First-principles data

## clean (110) surface of RuAl, surface Al atom (bonded to 6 Ru and 3 Al, and to C and Mo of the adsorbate; level with the adsorbate-free surface's top heavy atom; one of 2 alike) beside intact adsorbed Mo(CO)6, surface coverage 1.00 nm⁻²
r²SCAN+rVV10 results
remark: at best metastable, as a reacted form is lower
minimum bond distance r_min(Al–Ru): 2.52 Å
largest bond length d(Al–Ru): 2.66 Å
length of the shortest aluminum–aluminum bond: 2.91 Å
longest Al-Al bond distance: 2.98 Å
interatomic distance of the Al-C bond (substrate to adsorbate): 2.35 Å
interatomic distance of the Al-Mo bond (substrate to adsorbate): 2.83 Å